Simulation summary

NbMoCN (R3m) by DFT (PBE) → volume 10.8 Å³/atom
Ga$_3$P$_2$As (Imm2), +1.2% [001] uniaxial strain by DFT (PBE) → maximum first-shell bond length around phosphorus 2.401 angstrom, avg. transverse strain ε$_T$ -0.341 %
Cd4HgSe5 (Cm) by DFT (PBEsol) → volumetric mass density 6.113 g/cc, average nearest-neighbor distance ⟨d$_{NN}$⟩ 2.639 angstrom, lattice parameter a 14.30 angstrom, lattice parameter b 4.320 angstrom, lattice constant c 10.56 angstrom, lattice parameter β (conventional cell) 119.6 deg
Ba$_2$SrTi$_3$O$_9$ (Cmmm), -1.2% [010] uniaxial strain by MACE-MPA-0+D3(BJ) (machine-learned potential) → strain energy 1.641 meV/atom, tension-positive uniaxial stress -3.507 GPa
InAuS$_3$ (C2/c), +2.4% (100) biaxial strain, out-of-plane dimension fixed by DFT (PBE) → directional harmonic mean hole mass ⟨1/m$_h$*⟩⁻¹ 1.350 mₑ, strain energy 5.495 meV/atom, ⟨σ$_∥$⟩ (tension positive) 1.486 GPa
Ba2ZrTiO6 (P4mm), -3.6% biaxial strain in the (001) plane, other dimensions held by DFT (PBE) → average nearest-neighbor distance ⟨d$_{NN}$⟩ 2.143 angstrom, shortest center-to-vertex distance in the Zr coordination polyhedron 2.008 angstrom, maximum first-shell bond length around zirconium 2.261 angstrom
Sc$_2$Sb$_2$SeTe$_5$ (Cm) by PBE+D3(BJ) → ⟨d⟩ from the Sc site to its 6 NNs 2.921 angstrom
W$_2$C (P-31m), (0001) in-plane biaxial strain of -0.75% by DFT (PBEsol) → volume 12.3 Å³/atom
TiSiO4 (Cmmm), +0.8% biaxial strain in the (010) plane by PET-OMat-S (machine-learned potential) → volume 9.5 Å³/atom
Au$_2$ClI (P3m1) by PET-MAD-S 1.6 (machine-learned potential) (remark: without LO-TO splitting) → top zone-centre optical mode 237 cm^-1
SrHfO$_3$ (P6$_3$/mmc), in the SrTiO$_3$ lattice by DFT (PBEsol) → average nearest-neighbor distance ⟨d$_{NN}$⟩ 2.071 angstrom, ⟨d⟩ from the Hf site to its 6 NNs 1.979 angstrom
fcc Fe (Fm-3m) by EAM (force field) (remark: not the ground state) → Voigt–Reuss–Hill shear modulus 28.67 GPa, Hill-averaged Young's modulus 78.59 GPa, elastic stiffness coefficient c$_{11}$ 105.6 GPa, elastic stiffness coefficient c$_{12}$ 98.76 GPa, elastic stiffness coefficient c$_{44}$ 80.00 GPa [experiment: Young's modulus = 120 GPa (austenite (fcc), 1185 K, dynamic technique), C11 = 154 GPa (γ (fcc), single crystal, 1428 K, adiabatic, approximate), C12 = 122 GPa (fcc, 1428 K), C44 = 77 GPa (fcc, 1428 K); Fe (bcc, Im-3m): shear modulus = 83 GPa]
WTi$_2$VO$_8$ (Pmmm) by WC → magnetic moment per atom 0.15 μ_B/atom
Ba4SrZr5O15 (Cmmm) by DFT (PBE) (remark: doubtful) → directional harmonic mean hole mass ⟨1/m$_h$*⟩⁻¹ 1.304 mₑ
WPb$_2$ (P6$_2$22) by DFT (PBE) → lowest ω$_{opt}$(Γ) (< 0 if imaginary) 36.65 cm^-1
PtNiSi (F-43m) by DFT (PBE) → lattice parameter a 5.614 angstrom, volumetric mass density 10.58 g/cc, average nearest-neighbor distance ⟨d$_{NN}$⟩ 2.431 angstrom
Ag$_5$PS$_4$Cl$_2$ (Amm2), +1% [001] uniaxial strain by r2SCAN meta-GGA → CBM effective mass 0.26 mₑ
Mn2Te3 (R-3c), -0.8% biaxial strain in the (0001) plane by DFT (PBEsol) → N(E) within ~0.2 eV of E$_F$ 0.740 states/eV per atom, maximum site-projected spin moment 2.704 μ_B, strain energy 0.663 meV/atom, ⟨σ$_∥$⟩ (tension positive) -0.615 GPa
Pb$_2$TiSnO$_6$ (P4/mmm) by r2SCAN meta-GGA (remark: doubtful: it includes the strain energy of another functional's geometry) → E$_{form}$ -2.02 eV/atom
WRuCuAl (Pmmm), at 5 GPa by DFT (PBE) → N(E) within ~0.2 eV of E$_F$ 0.474 states/eV per atom, average Fermi velocity 5.047 10⁵ m/s
Cs$_2$MoNaF$_6$ (Fm-3m), +2.4% (111) biaxial strain, out-of-plane dimension fixed by PET-OMat-S (machine-learned potential) → strain energy 4.917 meV/atom, ⟨σ$_∥$⟩ (tension positive) 1.686 GPa
Y$_2$TaNbO$_8$ (C2), +2% (001) biaxial strain, out-of-plane dimension fixed by DFT (PBEsol) → directional harmonic mean hole mass ⟨1/m$_h$*⟩⁻¹ 1.786 mₑ, strain energy 9.080 meV/atom, ⟨σ$_∥$⟩ (tension positive) 6.069 GPa
PbO (Pmn2$_1$), in the SnO lattice by r2SCAN meta-GGA → theoretical E$_g$ 1.94 eV [experiment: unstrained PbO (phase not stated): band gap = 2.8 eV]
TiReS$_3$Te (P3m1) by DFT (PBE) → theoretical E$_g$ 0.00 eV